First-principles data

According to AM05+U, Ba₂FeMnO₆ (P4/mmm) has a computed band gap of 0.00 eV.
At the TPSS level, C₂SiTi₃ (P6₃/mmc) shows a computed band gap of 0.00 eV. Experimentally, it has a band gap of 0 eV (a metal, no gap).
At the optB88-vdW level, SrCaSn2O6 (I-42m) shows a computed band gap of 2.31 eV.
At the PBEsol level, ordered Ca₀.₅Sr₀.₅HfO₃ (P4/mmm) shows a computed band gap of 3.73 eV.